Simulation summary

compound & space group & system & method & remark & result \\
\hline
Pt2Pd2Sn & - & (100) film, about 9 Å thick ({100} on the underlying tetragonal axes), with Cu for the outermost Pd & r²SCAN & - & electronic density of states near the Fermi level (within about 0.2 eV) 0.449 states/eV per atom \\
Y5AuTe4 & - & (001) thin film, slab thickness of about 9 Å, surface indexed in the ordered cell & r²SCAN & - & electronic density of states near the Fermi level (within about 0.2 eV) 0.667 states/eV per atom \\
tetragonal Ag2CuInSe4 & I-42m & (100) surface plane, 7.1 Å thick & r²SCAN & - & electronic density of states near the Fermi level (within about 0.2 eV) 0.390 states/eV per atom \\
cubic IrSn2 & Fm-3m & (311) surface plane, 5.7 Å thick & PBEsol & - & electronic density of states near the Fermi level (within about 0.2 eV) 0.572 states/eV per atom \\
tetragonal YHf4Ru5 & P4/mmm & (110) surface plane, 9.1 Å thick & r2SCAN+SOC & - & electronic density of states near the Fermi level (within about 0.2 eV) 0.707 states/eV per atom \\
hexagonal CaNiSi2 & P63/mmc & (11-20) surface plane, 7.7 Å thick & r2SCAN+rVV10 & - & electronic density of states near the Fermi level (within about 0.2 eV) 0.390 states/eV per atom \\
hexagonal ZrOsAs & P-62m & (10-10) surface plane, 22.7 Å thick & HSE06 & - & electronic density of states near the Fermi level (within about 0.2 eV) 0.373 states/eV per atom \\
hexagonal TiZnGa & P-6m2 & (11-20) surface plane, 4.2 Å thick & HSEsol & - & electronic density of states near the Fermi level (within about 0.2 eV) 0.938 states/eV per atom \\
Ca2Au2Al & C2/c & (100) surface, 14.8 Å film & r2SCAN-L & - & electronic density of states near the Fermi level (within about 0.2 eV) 0.521 states/eV per atom \\
half-Heusler MgPdSb & F-43m & (110) surface plane, 15.5 Å thick & r²SCAN & doubtful & electronic density of states near the Fermi level (within about 0.2 eV) 0.411 states/eV per atom \\
Hf2Si & - & (10-10) thin film, ca. 12 Å thick, outermost hafnium exchanged for titanium & PBEsol & - & electronic density of states near the Fermi level (within about 0.2 eV) 0.816 states/eV per atom; spin polarization P close to the Fermi level 2.97 %; max. atomic spin moment ms 0.356 Bohr magnetons \\
Cu3In & I4/mmm & (100) surface, 7.6 Å film & mBEEF & doubtful & electronic density of states near the Fermi level (within about 0.2 eV) 0.310 states/eV per atom \\